Computed values

Zr-Ta-W compound ZrTaW$_4$ (P6$_3$mc) by DFT-r2SCAN → theoretical density 15.56 g cm⁻³, mean distance to the closest neighbouring atom 2.788 angstrom, unit-cell edge length a 5.345 angstrom, c-axis length 8.692 angstrom, mean nearest-neighbour (NN) distance of tantalum for a coordination number of 16 3.162 angstrom, mean nearest-neighbour (NN) distance of zirconium for a coordination number of 16 3.162 angstrom
CuCdZn$_2$O$_4$ (copper cadmium zinc oxide) (P3m1), F atom occupying an O lattice site (next to 3 Cd and 1 Cu), 25% F substitution by PBEsol+D3(BJ) → density of states within about 0.4 eV of the Fermi energy 0.238 states/eV per atom, total magnetization of the cell 0.000 Bohr magnetons, maximum site-projected spin moment 0.000 Bohr magnetons
Sr-Pd-Zn compound Sr$_2$PdZn$_5$ (P2$_1$/m), Ga atom occupying a Zn lattice site (3-fold site), 1-in-20 replacement by optB88-vdW → density of states within about 0.4 eV of the Fermi energy 0.480 states/eV per atom
Nb-Ni compound Nb$_3$Ni (Pm$\bar{3}$n), neutral Nb vacancy, 32-atom simulation cell, Ni-rich chemical potentials by DFT-r2SCAN → ΔE$_f$ 2.3 eV
orthorhombic perovskite NaOsO$_3$ by vdW-DF-cx (remark: doubtful: it includes the strain energy of another functional's geometry) → E$_{form}$ -1.4 eV/atom
Ti3Sn (Pm-3m) by r2SCAN+D3(BJ)-ATM → density of states within about 0.4 eV of the Fermi energy 1.328 states/eV per atom
RbAgInCl$_6$ (rubidium silver indium chloride) (C2) by DFT-PBEsol (remark: doubtful: the average over energy may be far from the value at the Fermi level itself, and can even change the other way) → density of states within about 0.4 eV of the Fermi energy 0.337 states/eV per atom
InGa$_3$P$_2$Sb$_2$ (P$\bar{4}$m2), Ge atom occupying a Ga lattice site (next to 4 Sb), 1-in-12 replacement by GAM → theoretical energy gap between occupied and unoccupied states 0.000 eV
HfTaB$_4$ (hafnium tantalum boride) (P6/mmm), Zr atom occupying a Hf lattice site, 1-in-4 replacement by BEEF-vdW → ΔE$_{sub}$ 0.0 eV
Mg-Ag-Pd-Al compound Mg$_2$AgPd$_3$Al$_4$ (P1) by MACE-MPA-0 (machine-learned potential) → Debye temperature from elastic constants 286.7 K
Sr5Au2Ga (Fmmm), neutral Sr vacancy (4-fold site), 32-atom cell by DFT-r2SCAN → density of states within about 0.4 eV of the Fermi energy 0.696 states/eV per atom
delafossite CuAlO$_2$ (R$\bar{3}$m), Ta atom occupying a Cu lattice site, 11.1% Ta substitution by DFT-HSE06 → theoretical energy gap between occupied and unoccupied states 1.083 eV, total magnetization of the cell 2 Bohr magnetons, maximum site-projected spin moment 0.647 Bohr magnetons
Ga$_3$AlNAs$_3$ (Pm) by r2SCAN+D4 → theoretical energy gap between occupied and unoccupied states 0.000 eV
Hf-Pd-Al compound HfPd$_{14}$Al (P4/mmm), neutral Pd vacancy (site 3 of 5), periodic cell with 32 atoms by DFT-PBEsol → density of states within about 0.4 eV of the Fermi energy 0.994 states/eV per atom
Ge$_2$Si (P2$_1$), neutral Ge vacancy (site 4 of 4), 24-atom simulation cell, Si-rich chemical potentials by MS2 (remark: doubtful: it includes the strain energy of another functional's geometry) → ΔE$_f$ 3.0 eV
V-Cu compound VCu$_2$ (P6/mmm) by rev-vdW-DF2 (remark: doubtful: it includes the strain energy of another functional's geometry) → E$_{form}$ 0.1 eV/atom